compound & symmetry & system & experiment & functional & remark & result \\
\hline
Mg2CdZnO4 & Cm & neutral Zn vacancy (site 1 of 2), 32-atom cell & - & r2SCAN meta-GGA & - & average outward movement of the atoms coordinating the defect site 0.124 Å; maximum host-atom displacement 0.203 Å \\
copper selenide Cu$_{3}$Se$_{2}$ & Cm, no. 8 & indium dopant on a copper site (InCu) (7-fold site), sublattice concentration 1/18 & - & LAK & - & density of states within about 0.4 eV of the Fermi energy 0.504 states/eV per atom \\
AlN (aluminum nitride) & - & (10$\bar{1}$0) surface, 13.5 Å slab & - & SevenNet-0 (machine-learned potential) & - & surface formation energy 2.1 J m⁻² \\
Hf$_{3}$S$_{3}$Te$_{2}$Se & P31m, no. 157 & - & - & MACE-MPA-0 (machine-learned potential) & doubtful: it includes the strain energy of another functional's geometry & ΔE$_{f}$ -1.3 eV atom⁻¹ \\
Sn$_{3}$GeO$_{8}$ & Cmmm, no. 65 & - & - & HSE06 hybrid DFT & - & calculated band gap 2.7 eV \\
Hf-Zr-Ti-W compound HfZrTi$_{2}$W$_{8}$ & P3m1, no. 156 & - & - & PET-MAD-S 1.6 (machine-learned potential) & - & bulk modulus 195 GPa \\
ZnTe (zinc telluride) & - & (110) surface, 10.9 Å slab & ZnTe (cubic, F-43m): electron affinity 3.5 eV & DFT-LDA & - & electron affinity χ 4.0 eV \\
RbC$_{8}$ (rubidium graphite) & P6/mmm, no. 191 & nitrogen dopant on a carbon site (NC) (site 2 of 2), 12.5% N-doped & - & DFT (PBEsol) & - & density of states within about 0.4 eV of the Fermi energy 0.219 states/eV per atom \\